First-principles data

compound  space group  case  theory  remark  result
OH-terminated m-HfO<sub>2</sub>(-111) (terminal OH: 2.3 nm⁻², bridging OH: 2.3 nm⁻²)  -  surface O atom (bonded to 2 Hf, and to Hf of the adsorbate; 0.7 Å below the adsorbate-free surface's top heavy atom) beside the adsorbed product of the step O-H* + O-Hf(OtBu)3* → (O)2Hf(OtBu)2* + tBuOH (earlier: Hf(OtBu)4 binds at O-H and loses OtBu as tBuOH), adsorbate coverage of 0.76 per nm²  r2SCAN+rVV10  the product may have lower forms  shortest O-Hf bond distance 2.12 Å; longest O–Hf bond length 2.14 Å; interatomic distance of the O-Hf bond (substrate to adsorbate) 2.03 Å
substitutionally Mo-doped MgZnO<sub>2</sub> (Pmc21), Mo_Mg on 3.12% of the Mg sites, 6.6×10²⁰ cm⁻³  -  ordered alloy, periodic array of neutral dopants, at the undoped r2SCAN lattice, site symmetry 1, no spin-orbit coupling  TASK on r2SCAN geometries  not checked against measurements; another form is close in energy, and other methods may prefer it; dopant states pin the Fermi level, so the carrier count is an estimate  Fermi energy E<sub>F</sub> above the conduction-band minimum (CBM) 0.454 eV
hydroxyl-terminated bixbyite In<sub>2</sub>O<sub>3</sub>(111) with 3.4 bridging OH groups per square nanometer  -  band of the O-H stretch of weakly hydrogen-bonded OH bonded to three In (one mode per cell) at the reacting site after the step O-H* + HfCl4 → O-HfCl3* + HCl, cell covering 1.8 square nanometres  r2SCAN+rVV10  such values missed their lab check in r2SCAN+rVV10; the product may have lower forms; rough for a hydrogen-bonded group  Morse-estimated fundamental ν<sub>01</sub> 3446 1/cm
Na-doped ZnTe (F-43m, 5.6×10²⁰ cm⁻³, 3.12% of Zn sites substituted)  -  non-SOC calculation, ordered array of charge-neutral dopants, undoped r2SCAN+rVV10 cell parameters  TASK on r2SCAN geometries  not checked against measurements  Fermi level position below the valence band maximum 0.146 eV; depth of the Fermi level below the CBM 2.761 eV
CHCOH on Ir(100)  -  -  r2SCAN+rVV10//rev-vdW-DF2  the same calculation in rev-vdW-DF2 missed its lab check  adsorbate binding energy (negative = attractive) -4.76 eV; formation energy taking CH<sub>4</sub>(g), H<sub>2</sub>O(g) and H<sub>2</sub>(g) as reference states 1.23 eV
formation of [Pt(C<sub>2</sub>H<sub>3</sub>N<sub>3</sub>)(OH)<sub>4</sub>(H<sub>2</sub>O)] and H<sub>2</sub>O from [Pt(OH)<sub>4</sub>(H<sub>2</sub>O)<sub>2</sub>] and C<sub>2</sub>H<sub>3</sub>N<sub>3</sub> in aqueous solution  -  ligand, in any protonation state: 1,2,4-triazole  PBE0-D3(BJ)/SMD//B3LYP-D4 with no outer waters  not checked against measurements, and ωB97M-V/SMD's mean absolute error on binding constants is 9.3 log units  logarithmic equilibrium constant log K at 25 °C 8.3
bare InP(110) surface  -  surface In atom (bonded to 3 P, and to 2 F of the adsorbate; 2.4 Å below the adsorbate-free surface's top heavy atom) beside reacted ClF3 (split into Cl (on In and P), 2 × F (on In) and F (on P)), adsorbate coverage of 0.68 per nm²  r2SCAN on r2SCAN+rVV10 geometries  other products may be lower  atoms-in-molecules (AIM) charge on In in the ground state 1.32 e; Bader charge of In with the core hole (hole charge included) 1.54 e
gas-phase dissociation PMe2(tBu) → PMe2 + tBu  -  -  ωB97M-V//ωB97X-D3(BJ)  not checked against measurements  bond dissociation energy (BDE) at 0 K 2.82 eV
bare RuAl(110) surface  -  ordered monolayer of the amine C12H27N (R-NH2 → RNH2*, R = dodecyl), 3.99 molecules/nm², 1 per cell  optB88-vdW on rev-vdW-DF2 geometries  not checked against measurements; r2SCAN+rVV10's magnetism here may be an artefact  per-molecule reaction energy ΔE<sub>r</sub> (from the uncoated surface and gaseous reactant, ΔE<sub>r</sub> < 0 favorable) -2.37 eV
ordered Mg<sub>0.5</sub>Zn<sub>0.5</sub>O  Pmc2<sub>1</sub>, No. 26  point defect N<sub>i</sub>, alloy with ordered site occupancies  DD-RSH-CAM  -  distance between N and its nearest neighbor O in the +3 charge state 1.20 Å; distance between N and its nearest neighbor O in the +1 charge state 1.22 Å; distance between N and its nearest neighbor O in the 0 charge state 1.33 Å; distance between N and its nearest neighbor O in the -1 charge state 1.47 Å
N_O-H complex near the a-Al<sub>2</sub>O<sub>3</sub>/a-InGa<sub>3</sub>Zn<sub>2</sub>O<sub>8</sub> interface  -  z = 2.5 Å into amorphous InGa<sub>3</sub>Zn<sub>2</sub>O<sub>8</sub>, with z = 0 at interface 1  HISS  one site in one model; shallow levels aren't counted; the passivant doesn't stay bonded at the defect; includes a wider rearrangement of the stack; a more oxidized form may be more stable  q(E<sub>F</sub> = E<sub>VBM</sub>), a-InGa<sub>3</sub>Zn<sub>2</sub>O<sub>8</sub> 6 e; thermodynamically stable charge state for E<sub>F</sub> at the a-InGa<sub>3</sub>Zn<sub>2</sub>O<sub>8</sub> CBM 0.00 e
amorphous indium zinc oxide with an atomic In:Zn ratio of 1:5  -  O atom (bonded to 3 Zn; to 4 Zn without the defect; 2.31 Å from the defect) at an O vacancy holding one H (charge +1; as H on metal; the missing O was bonded to 4 Zn; nearest metals Zn at 1.9 Å, Zn at 2.0 Å, Zn at 2.2 Å, Zn at 2.3 Å and Zn at 2.7 Å)  HSE06 on r2SCAN geometries  such values missed their lab check; a learned potential made the glass  ¹⁷O quadrupole coupling constant (C_Q) 3.81 MHz
clausthalite (lead(II) selenide)  -  point defect Mg<sub>i</sub>  r2SCAN+rVV10 with HSE06 band edges + a hydrogenic model with r2SCAN's band mass  a lower state may be missing; spin-orbit coupling matters here, and is left out; this method missed its lab check  trap level E<sub>t</sub> − E<sub>v</sub> (+1/+2) 0.72 eV; trap depth E<sub>c</sub> − E<sub>t</sub> (+1/+2) 0.00 eV; trap level E<sub>t</sub> − E<sub>v</sub> (0/+1) 0.72 eV; trap depth E<sub>c</sub> − E<sub>t</sub> (0/+1) 0.00 eV
polar orthorhombic (Pca21) ZrO2 with S on 1.56% of the anion sites  -  stress-free, Zr32O63S cell, single domain, axis 1 the long one and 3 along the polarization as counted from fluorite  r²SCAN  not checked against measurements  elastic modulus C11 349 GPa; elastic modulus C22 371 GPa; elastic modulus C33 359 GPa; elastic modulus C23 122 GPa; elastic modulus C13 98 GPa; elastic modulus C12 136 GPa
ordered Hf<sub>0.5</sub>Zr<sub>0.5</sub>O<sub>2</sub>  P2<sub>1</sub>, No. 4  point defect Re<sub>Zr</sub>, alloy with ordered site occupancies  r2SCAN with HSE06 band edges  spin-orbit coupling matters here, and is left out; less sure for a partly filled d or f shell; the host's gap may be too narrow  trap level E<sub>t</sub> − E<sub>v</sub> (+2/+3) 1.63 eV; trap depth E<sub>c</sub> − E<sub>t</sub> (+2/+3) 4.08 eV; trap level E<sub>t</sub> − E<sub>v</sub> (+1/+2) 1.90 eV; trap depth E<sub>c</sub> − E<sub>t</sub> (+1/+2) 3.81 eV; trap level E<sub>t</sub> − E<sub>v</sub> (0/+1) 3.07 eV; trap depth E<sub>c</sub> − E<sub>t</sub> (0/+1) 2.63 eV
the reaction SiHCl3* → SiCl3* + H* on Si-terminated NiSi2(111) precovered with 8.7 Cl per nm²  -  1.15 nm² cell  harmonic transition-state theory on optB88-vdW//rev-vdW-DF2  the same calculation in rev-vdW-DF2 missed its lab check on clean surfaces' barriers; the surface itself rearranges; the barrier may be too high, as the path starts above the reactants' lowest state; the layer rearranges into a higher form than its reference, and a lower one may exist; may be too fast, as any rise to the separated fragments isn't counted  log10 k<sub>fwd</sub> (s⁻¹) at 200 °C -15.3; log10 k<sub>fwd</sub> (s⁻¹) at 300 °C -10.4; log10 k<sub>fwd</sub> (s⁻¹) at 400 °C -6.9
gaseous CH2=CMeCOOMe  -  name: methyl methacrylate  G0W0@ωB97X-D3(BJ)//ωB97X-D3(BJ)  -  ionization energy of occupied level 13, counted from the highest, degenerate levels grouped 17.0 eV; ionization energy of occupied level 14, counted from the highest, degenerate levels grouped 18.5 eV
the aqueous cleavage of the Si-O bond of Si-OH at a corner of the cage Si4O6, whose other corners bear H (a cluster model of SiO2) by F⁻  -  3 further explicit waters, etchant at 1 mol/L, associative path  LC-ωPBE-D3(BJ)/SMD//B3LYP-D4  this method missed its lab check  ΔG(INT) vs. separated reactants (adduct, 25 °C) 5.9 kJ/mol; Gibbs free energy of TS2 (Si–O bond cleavage with H transfer) relative to the separated reactants at 25 °C 116.3 kJ/mol; Gibbs energy ΔG of the post-reactive complex relative to the reactants at infinite separation (25 °C) 111.6 kJ/mol
amorphous In-Zn oxide (In:Zn = 1:2)  -  O atom (bonded to 4 Zn; 3.57 Å from the defect) at interstitial H (charge -1; as a hydroxyl; nearest metals Zn at 2.7 Å, In at 2.7 Å, Zn at 2.8 Å, Zn at 3.1 Å and Zn at 3.1 Å)  LAK on r2SCAN geometries  such values missed their lab check; a learned potential made the glass; it may ionize in a larger cell; metals trap two of the electrons, and in HSE06 such forms are almost never as stable as charge +1; includes a lasting rearrangement of the glass; the sign means little, as η is near 1  ¹⁷O quadrupole coupling constant (C_Q) -2.53 MHz
amorphous In-Ga-Zn oxide (In:Ga:Zn = 1:3:2)  -  O atom (bonded to 3 Ga; 2.18 Å from the defect) at interstitial H (charge -1; as a hydroxyl; nearest metals Ga at 2.4 Å, Zn at 2.4 Å, In at 2.7 Å, Ga at 3.0 Å and Ga at 3.0 Å)  r²SCAN  such values missed their lab check; a learned potential made the glass; metals trap two of the electrons, and in HSE06 such forms are almost never as stable as charge +1  ¹⁷O quadrupole coupling constant (C_Q) 5.00 MHz; electric field gradient asymmetry parameter 0.45
VN  Fm-3m  in tension along [111], other stresses relaxed  r²SCAN  in r2SCAN the structure is unstable, or nearly so, even before it's strained  bond distance r_V–N (bond with the largest elongation, ε<sub>tensile</sub> = 42.5%) 2.277 Å; bond distance r_V–N (bond with the largest elongation, ε<sub>tensile</sub> = 45%) 2.296 Å; bond distance r_V–N (bond with the largest elongation, ε<sub>tensile</sub> = 47.5%) 2.315 Å; bond distance r_V–N (bond with the largest elongation, ε<sub>tensile</sub> = 50%) 2.335 Å; bond distance r_V–N (bond with the largest elongation, ε<sub>tensile</sub> = 52.5%) 2.355 Å; bond distance r_V–N (bond with the largest elongation, ε<sub>tensile</sub> = 55%) 2.376 Å
CoSi  P213  free-standing 0.62 nm thick (110) film, 12 atomic layers, both faces Si-terminated and cut 0.58 Å above the next Co/Si layer, with 3.7 H atoms/nm² adsorbed in an ordered layer on the top face, 300 K, current along [001], by projection on atomic spheres  r²SCAN  magnetic here, unlike the bulk, perhaps spuriously; functionals differ widely on its moments  ballistic conductance fraction on the H adatoms 0.2 %; ballistic conductance projected onto layer 1 from the top (Si), normalised to the total 3.4 %; G<sub>layer</sub>/G<sub>total</sub> (ballistic, layer 2 from the top, Co/Si) 15.2 %; ballistic conductance projected onto layer 3 from the top (Co), normalised to the total 9.7 %; ballistic conductance projected onto layer 4 from the top (Co), normalised to the total 11.2 %; G<sub>layer</sub>/G<sub>total</sub> (ballistic, layer 5 from the top, Co/Si) 8.1 %
Ge-Ge bond cleavage by F⁻ in the germanium cluster model GeH<sub>2</sub>(GeH<sub>3</sub>)-GeH<sub>3</sub> in water  -  1 extra explicit H2O, 1 M etchant, direct path, no adduct  ωB97M-V/SMD//B3LYP-D4  this method missed its lab check; no saddle was found, so a constrained structure stands in for it; with so few waters the separated reactants lie too high, so the etchant seems too reactive  electronic energy of the first transition state relative to the separated reactants (Ge-F forms and Ge-Ge breaks) 62.8 kJ/mol
clean Cu(111)  -  Sn atom (in C6H18N3Sn; bonded to 3 N, and to 3 Cu of the surface) of reacted Sn(NMe2)4 (split into C6H18N3Sn (on Cu) and C2H6N (on Cu)), adsorbate coverage of 0.67 per nm²  r2SCAN ΔSCF on r2SCAN+rVV10 geometries  not checked against measurements; other products may be lower  core-level Sn 3d5/2 binding-energy shift (relative to Sn bonded to 4 N in gaseous Sn(NMe2)4, after adding the adsorbate-free surface's work function) -1.20 eV; initial-state part of the Sn 3d5/2 shift (relative to Sn bonded to 4 N in gaseous Sn(NMe2)4, after adding the adsorbate-free surface's work function) 1.15 eV; final-state (screening) part of the Sn 3d5/2 shift (relative to Sn bonded to 4 N in gaseous Sn(NMe2)4, after adding the adsorbate-free surface's work function) -2.35 eV
α-cristobalite SiO<sub>2</sub>(101) surface with 4.9 single silanol groups per nm²  -  Si atom (in H5O3Si2; bonded to H, O and Si, and to O of the surface) of the adsorbed product of the step O-SiH2(SiH3)* + O3 → O-SiH(SiH3)(OOOH)* (earlier: Si3H8 binds at O-H and loses SiH3 as SiH4), adsorbate coverage of 0.61 per nm²  r2SCAN+rVV10  the product may have lower forms  d_Si-H 1.48 Å; d_Si-O 1.68 Å; bonded Si–Si distance 2.35 Å; adsorbate–surface Si–O bond length 1.63 Å; height h above the top non-H atom of the adsorbate-free slab 1.6 Å
amorphous indium gallium oxide with an atomic In:Ga ratio of 1:5  -  H atom (of a hydroxyl; nearest O at 0.986 and 1.62 Å; its O has Ga at 1.86 Å (which has 4 O), In at 2.11 Å (6 O)) at interstitial H (charge -1; as a hydroxyl; nearest metals Ga at 2.2 Å, Ga at 2.4 Å, In at 2.7 Å, In at 3.0 Å and Ga at 3.2 Å)  r²SCAN  such values missed their lab check, which had only other elements; a learned potential made the glass; metals trap two of the electrons, and in HSE06 such forms are almost never as stable as charge +1; includes a lasting rearrangement of the glass  ²H quadrupole coupling constant C_Q 0.223 MHz; electric field gradient asymmetry parameter 0.05
anatase TiO<sub>2</sub>(001) with 1.6 HCl per nm² adsorbed on the clean surface  -  simulation cell with a 1.28 nm² cross-section parallel to the surface  r2SCAN+rVV10  a rebuilt layer, which a real surface needn't reach; from a provisional projection; the starting surface has a lower form  mean ICOHP in the starting surface of the titanium–oxygen back bonds that remain intact, surface Ti subsequently bonded to 1 added Cl -5.12 eV; post-modification mean ICOHP of surviving back bonds to O at surface Ti bonded to 1 added Cl -4.85 eV
α-aluminum oxide  -  Zn<sub>Al</sub>-Mg<sub>Al</sub>, charge -1, spin 1/2, about C1 symmetry, nucleus: Mg with 6 O at 1.93 to 2.09 Å, part of the defect, 1.98 Å from the atom with the most spin  HSE06  HSE06, which gave the structure, may spread the hole too far; the isotropic part lacks core polarization  ²⁵Mg HFC principal component A<sub>ii</sub> (smallest in magnitude) 1.47 MHz; intermediate-magnitude principal value of the ²⁵Mg hyperfine tensor 2.61 MHz; ²⁵Mg principal hyperfine coupling constant of largest magnitude 2.65 MHz
amorphous In-Ga-Zn oxide (In:Ga:Zn = 1:4:1)  -  O atom (bonded to 1 In and 2 Ga; 2.84 Å from the defect) at interstitial H (charge -1; as a hydroxyl; nearest metals Ga at 2.4 Å, Ga at 2.7 Å, In at 2.8 Å, In at 3.0 Å and Ga at 3.1 Å)  r²SCAN  not checked against measurements; a learned potential made the glass; metals trap two of the electrons, and in HSE06 such forms are almost never as stable as charge +1; without the cell's charged background, about 0.2 eV higher per unit of positive charge; with the core hole its sign may differ  initial-state O 1s core-level shift (CLS) from the mean O binding energy in the defect-free film -0.42 eV; O 1s BE shift (initial state only, same atom, defective minus pristine) -0.73 eV
lone Bi adatom on stepped Al(111) at the B step (triangular microfacet)  -  -  transition-state theory on RPBE with r2SCAN+rVV10's prefactor  the same calculation in r2SCAN+rVV10 missed its lab check on barriers; only a scale, as the barrier is under 3 kT  terrace diffusion hop rate per path at 400 °C 7.5e+10 s⁻¹
amorphous In-Ga-Zn oxide (In:Ga:Zn = 2:3:1)  -  Zn atom (with a share of the trapped electrons; neighbours O at 2.04, 2.05 and 2.29 Å; nearest metal Ga at 2.54 Å; 1.56 Å from the defect) at an O vacancy with one H 2.5 Å away (charge -1; as H on metal; the missing O was bonded to 2 Ga and 1 Zn; the metals nearest to the vacant site are Ga at 1.4 Å, Zn at 1.6 Å, Ga at 2.9 Å, Ga at 3.4 Å and Zn at 3.4 Å)  r²SCAN  such values missed their lab check; a learned potential made the glass; metals trap two of the electrons, and in HSE06 such forms are almost never as stable as charge +1  zinc-67 quadrupolar coupling C_Q 22.7 MHz; electric field gradient asymmetry parameter 0.34
TiN(111) capped by a complete O layer occupying the sites the next N layer would take, one O in three bearing H  -  band of the O-H stretch of OH bonded to three Ti (4 modes per cell), cell covering 0.9 square nanometres  rev-vdW-DF2  not checked against measurements; an idealized termination  per-cell infrared absorption intensity for light polarized normal to the surface 140 km/mol